Computed values

chalcopyrite zinc germanium arsenide
functional: PET-MAD-S 1.6 (machine-learned potential)
energy of formation: -0.23 eV/atom
experiment: formation enthalpy -73.2 kJ/mol

LaScPd10Ge4 (space group C2/m)
functional: AM05
remark: doubtful: it includes the strain energy of another functional's geometry
energy of mixing from ScPd5Ge2 and LaPd5Ge2 in the Immm structure: 2.979 meV/atom

HfRuPdGa (space group I-4m2)
functional: hybrid DFT (HSE06)
computed band gap: 0.00 eV

TlNbOBr<sub>4</sub> (space group C2), 2D sheet, 1 layer
functional: DFT (r2SCAN)
electron affinity: 5.45 eV

CaZnSi(11-20) surface (space group P6<sub>3</sub>/mmc), 8.4 Å film
functional: SevenNet-0 (machine-learned potential)
surface energy: 0.96 J/m2

Th3P4-type zirconium(IV) nitride, K substitutional on Zr (K<sub>Zr</sub>), 1 in 12
functional: DFT (r2SCAN)
substitution energy: 7.44 eV

RhCo<sub>8</sub> (space group I4/mmm), neutral Rh on the Co site (Rh<sub>Co</sub>) (next to 11 Co and 1 Rh), 27-atom cell
functional: DFT (PBEsol)
density of states within about 0.4 eV of the Fermi level: 1.281 states/eV per atom
spin polarisation near the Fermi level: -36.79 %
largest spin moment on one atom: 1.724 μB

Sr<sub>4</sub>RuGaO<sub>8</sub> (space group Cmmm), neutral O vacancy (V<sub>O</sub>) (next to 1 Ga), 28-atom cell
functional: hybrid DFT (HSE06)
remark: not the ground state
computed gap between filled and empty levels: 1.589 eV
net spin moment of the cell: 4 μB
largest spin moment on one atom: 1.288 μB